Calculated properties

Compound, Space group, Case, Theory, Density of states within about 0.4 eV of the Fermi energy [states/eV per atom], Spin polarisation near the Fermi level [%], Total spin moment ms of the cell [μB], Maximum site-projected spin moment [μB]
Mn2FeSSe2, "P3m1, #156", "neutral vacant selenium site (Va_{Se}) (next to 3 Fe and 3 Mn), 24-atom supercell", WC, 0.729, -14.58, 40.19, 4.147